At the N12 level, TaCo<sub>6</sub>Al [P-6m2, No. 187] shows a density of states N(E) averaged over approximately E<sub>F</sub> ± 0.4 eV of 1.399 states/eV per atom, a DOS spin polarization near E<sub>F</sub> of -38.18 % and a largest on-site spin moment of 0.969 Bohr magnetons. At the rSCAN level, Ti<sub>4</sub>ZnAl<sub>11</sub> [P4mm, No. 99] shows a density of states N(E) averaged over approximately E<sub>F</sub> ± 0.4 eV of 0.339 states/eV per atom. At the HSE level, Sb substituting for Ge in Fe6BGe2 [P-62m] (1 in 6) shows a density of states N(E) averaged over approximately E<sub>F</sub> ± 0.4 eV of 0.345 states/eV per atom, a DOS spin polarization near E<sub>F</sub> of -22.85 %, a net μ<sub>spin</sub> per cell of 45.96 Bohr magnetons and a largest on-site spin moment of 2.905 Bohr magnetons. According to GGA-PBEsol, silver on the copper site in V<sub>2</sub>CuAl [P4/mmm, No. 123] (on 1 of 8 sublattice sites) has a density of states N(E) averaged over approximately E<sub>F</sub> ± 0.4 eV of 0.846 states/eV per atom. According to r²SCAN, a neutral Zn vacancy (site 1 of 3) in FeIr3Zn2 [Cmmm] (36-atom cell) has a density of states N(E) averaged over approximately E<sub>F</sub> ± 0.4 eV of 0.628 states/eV per atom, a DOS spin polarization near E<sub>F</sub> of 23.53 %, a net μ<sub>spin</sub> per cell of 24.77 Bohr magnetons and a largest on-site spin moment of 3.375 Bohr magnetons. At the HISS level, a neutral carbon interstitial in SrAg<sub>2</sub>Zn [R-3m, No. 166] (simulation box of 32 atoms) shows a density of states N(E) averaged over approximately E<sub>F</sub> ± 0.4 eV of 0.385 states/eV per atom. According to r²SCAN, Rh<sub>3</sub>Sn<sub>4</sub> [R-3m, No. 166] has a density of states N(E) averaged over approximately E<sub>F</sub> ± 0.4 eV of 0.435 states/eV per atom. According to HISS, neutral antisite sulfur on the nickel sublattice in NiAsS [P2<sub>1</sub>3, No. 198] (simulation box of 24 atoms) has a density of states N(E) averaged over approximately E<sub>F</sub> ± 0.4 eV of 0.320 states/eV per atom. At the GAM level, Ru<sub>2</sub>O<sub>5</sub> [C2/m, No. 12] shows a density of states N(E) averaged over approximately E<sub>F</sub> ± 0.4 eV of 0.512 states/eV per atom. At the r²SCAN level, oxygen on the carbon site (site 1 of 3) in ordered W<sub>0.8</sub>Mo<sub>0.2</sub>C [P-6m2, No. 187] (2.86% O-doped) shows a density of states N(E) averaged over approximately E<sub>F</sub> ± 0.4 eV of 0.121 states/eV per atom. At the EV93 level, TbZn<sub>3</sub> [Pnma, No. 62] shows a density of states N(E) averaged over approximately E<sub>F</sub> ± 0.4 eV of 1.273 states/eV per atom, a DOS spin polarization near E<sub>F</sub> of -65.37 % and a largest on-site spin moment of 5.794 Bohr magnetons. According to WC, neutral antisite rhodium on the lanthanum sublattice in La<sub>2</sub>Rh<sub>3</sub>Co<sub>2</sub>B<sub>4</sub> [Fmmm, No. 69] (simulation box of 33 atoms) has a density of states N(E) averaged over approximately E<sub>F</sub> ± 0.4 eV of 0.373 states/eV per atom. At the HSE12s level, silver on the indium site in MgLaZnIn<sub>2</sub> [I-4m2, No. 119] (on 1 of 10 sublattice sites) shows a density of states N(E) averaged over approximately E<sub>F</sub> ± 0.4 eV of 0.357 states/eV per atom. According to HSE, neutral antisite palladium on the magnesium sublattice in MgPt<sub>4</sub>PdSb [P4/mmm, No. 123] (simulation box of 28 atoms) has a density of states N(E) averaged over approximately E<sub>F</sub> ± 0.4 eV of 0.375 states/eV per atom. According to r²SCAN, CaCoGa<sub>4</sub> [P2<sub>1</sub>/m, No. 11] has a density of states N(E) averaged over approximately E<sub>F</sub> ± 0.4 eV of 0.497 states/eV per atom. According to HSE, Y6Si2AsTe3 [P-1] has a density of states N(E) averaged over approximately E<sub>F</sub> ± 0.4 eV of 0.193 states/eV per atom.